DFT results

r2SCAN+D3(BJ) run on GaSeBr7 [Pc] finished: me* = 1.68 m0
M06-SX run on Cd4Mg2Se4TeS [Cm] finished: me* = 0.15 m0
revTPSS run on Sn4LiKCl10 [I422], at 1.5 GPa finished: me* = 0.55 m0
r²SCAN run on Pb7STe6 [C2/m], -0.5% biaxial strain in the (001) plane (remark: doubtful) finished: me* = 0.15 m0